{"formula": "low-density a-InGaZnO₄ (ρ = 5.53 g/cm³)", "case": "Zn atom (neighbours O at 1.88, 1.94, 2.05 and 2.06 Å; nearest metal Zn at 2.91 Å; 4.56 Å from the defect) at an O vacancy (charge +1; the missing O was bonded to 1 In and 2 Ga; nearest metals Ga at 1.7 Å, In at 2.2 Å, Ga at 2.5 Å, Zn at 3.0 Å and Ga at 3.5 Å)", "xc": "r²SCAN", "remark": "a learned potential made the glass; it may ionize in a larger cell; this form is never the stable one in HSE06", "s-orbital spin population in the atom's PAW sphere [electrons]": 0.005, "atomic p spin population (PAW sphere) [electrons]": 0.004, "d spin density integrated over the atom's PAW sphere [electrons]": 0.000}